Simulation summary

4H polytype SiC(11-20), adsorbed Cl coverage 18.6 nm⁻² on the initially clean surface, simulation cell with a 1.07 nm² cross-section parallel to the surface; r2SCAN+rVV10 (remark: a rebuilt layer, which a real surface needn't reach); mean Bader charge before the modification (surface C bonded to 1 Cl of the added atoms) -2.74 e; mean Bader charge after the modification (surface C bonded to 1 Cl of the added atoms) -1.77 e; mean length of the intact back bonds to Si before the modification (surface C bonded to 1 Cl of the added atoms) 1.807 Å; mean length of the intact back bonds to Si after the modification (surface C bonded to 1 Cl of the added atoms) 1.884 Å
bixbyite In2O3(111) hydroxylated with 3.4 bridging OH nm⁻², etch step *In + *OH + HF(g) + H2O(g) → *In-F + H2O(g) + H2O(g) (HF turning OH into H2O, with H2O as the proton's relay), computational cell spanning 1.78 nm² in the surface plane; HSE06-D3(BJ)//r2SCAN+rVV10 (remark: not checked against measurements; a higher saddle may lie on the way; includes a rearrangement after desorption; no saddle was found; the barrier from the intact adsorbed state is unknown); overall barrier (largest rise from any state to a later one, desorption included) 1.86 eV
gaseous CoOF2, name: difluorooxocobalt; binary-encounter-Bethe (BEB) theory on G0W0 levels//ωB97X-D3(BJ) (remark: not checked against measurements); electron-impact ionization rate coefficient (Maxwellian electrons, kT = 2 eV) 2.9e-17 m³/s; electron-impact ionization rate coefficient (Maxwellian electrons, kT = 3 eV) 4.2e-16 m³/s; electron-impact ionization rate coefficient (Maxwellian electrons, kT = 5 eV) 4.3e-15 m³/s; electron-impact ionization rate coefficient (Maxwellian electrons, kT = 10 eV) 3.1e-14 m³/s
gaseous Ir(C4H6), name: (butadiene)iridium; G0W0@ωB97X-D3(BJ)//ωB97X-D3(BJ) (remark: not checked against measurements); binding energy of occupied level 13 (counted from the highest, with levels of like energy grouped) 14.2 eV; binding energy of occupied level 14 (counted from the highest, with levels of like energy grouped) 15.4 eV; binding energy of occupied level 15 (counted from the highest, with levels of like energy grouped) 17.2 eV; binding energy of occupied level 16 (counted from the highest, with levels of like energy grouped) 18.0 eV; binding energy of occupied level 17 (counted from the highest, with levels of like energy grouped) 21.1 eV; binding energy of occupied level 18 (counted from the highest, with levels of like energy grouped) 23.1 eV
single F adatom on bare CoSi2(111), ending in a Si-Co-Si trilayer; transition-state theory on r2SCAN+rVV10 (remark: this method missed its lab check on barriers); rate per path of hopping in the easiest direction (25 °C) 9.4e-10 s⁻¹; rate per path of hopping in the easiest direction (100 °C) 2.2e-05 s⁻¹; rate per path of hopping in the easiest direction (250 °C) 2.0 s⁻¹; rate per path of hopping in the easiest direction (400 °C) 1200 s⁻¹
Mg/Mo co-substituted Pca2₁ HfO2 (Mg on 3.12% of cation sites, Mo on 3.12% of cation sites), zero stress, single Hf30MgMoO64 SQS, homogeneous polarization switching via the tetragonal phase; r2SCAN+rVV10 (remark: not checked against measurements); switching barrier 64.0 meV per formula unit; energy of the reversed state relative to the start, with the dopants left in place -1.5 meV per formula unit; spontaneous polarization (half the charge switched along c) 53.5 μC/cm²
TS3 of the acid hydrolysis of the Si-N bond in SiF3-NHSi(NH2)3 (a silicon nitride cluster model) with H3O⁺ in water, 3 further explicit waters, etchant at 1 mol/L, associative path; at this point: H transfer; ωB97M-V/SMD//B3LYP-D4; Si-N Wiberg bond order (bond to the leaving group) 0.59; intrinsic atomic orbital charge on the central Si 1.99 e; intrinsic atomic orbital charge on the leaving N -1.08 e
the gas-phase ligand exchange PtCl2(CO)2 + In(CH3)3 → Pt(CH3)Cl(CO)2 + In(CH3)2Cl; ωB97M-V//ωB97X-D3(BJ); Eckart tunneling factor at the highest transition state (100 °C) 1; Eckart tunneling factor at the highest transition state (200 °C) 1; Eckart tunneling factor at the highest transition state (300 °C) 1; Eckart tunneling factor at the highest transition state (400 °C) 1
a-Zr2Al2O7, reaction Zr-O + HBr → Zr-Br + H-O of one molecule with one Zr-O bond, at one 2.03 Å bond picked for a low transition state, with the attacked Zr bonded to 7 O, and the leaving O to 1 Al and 2 Zr at angles of 104° and 129° to the bond, before the molecule comes; r2SCAN+rVV10 (remark: a learned potential made the glass); Bader charge of the attacked Zr 2.66 e; Bader charge of the leaving O -1.46 e
the reaction TaHCp2* → TaCp2* + H* on N-terminated ε-TaN(10-11); rev-vdW-DF2; Ta-H distance in the transition state (breaking bond) 2.59 Å; magnitude of the transition state's imaginary frequency (rigid slab) 486 cm-1; net Bader charge on the adsorbate in the transition state -0.90 e; zero-point correction to the forward barrier -0.09 eV
cubic In3AlAs4 (P-43m, cubic), Ag_i, atomically ordered alloy, each species in equilibrium with its pure elemental phase; r2SCAN+rVV10 with HSE06 band edges (remark: a lower state may be missing; not checked against measurements); formation energy with Fermi level in mid gap 1.17 eV; most stable charge with Fermi level in mid gap 1 e
substitutional N on the O site in amorphous Ga-Zn-O (Ga:Zn = 2:1), mean of 6 sites, 3 Ga neighbours of the replaced O; hybrid DFT (HSE06) (remark: a learned potential made the glass; not checked against measurements, and a related check on crystals missed); transition level above valence band (+1/-1) 1.50 eV